Calculated properties

Within DFT-r2SCAN, monoclinic IrMgCa4 (C2/c, no. 15) (remark: elastically unstable) is found to have an elastic constant (C11) of 46.7 GPa, an elastic constant (C12) of 12.6 GPa, an elastic constant (C13) of 15.3 GPa, an elastic constant (C22) of 41.4 GPa, an elastic constant (C23) of 15.6 GPa and an elastic constant (C33) of 49.0 GPa.
Within DFT-r2SCAN, Gd5Sn3O (P63/mcm) is found to have a mean Bader basin volume (Gd) of 19.6 Å³, a mean Bader basin volume (Sn) of 37.9 Å³ and a mean Bader basin volume (O) of 14.3 Å³.
rhombohedral HgLi4As2 (R-3m, no. 166) was studied in DFT-r2SCAN, where its distance to the next valence band equals 0.00 eV.
UNi2Ru (P4/mmm) was studied in DFT-r2SCAN, where its unscreened plasma energy of free electrons equals 2.17 eV, its lowest plasmon equals 12.24 eV, its sunlight absorbed by an opaque piece equals 42 %, its daylight through a 10 nm film equals 15 %, its width of hyperbolic range equals 0.00 eV and its mean interband ε2 from 800 to 2500 nm equals 36.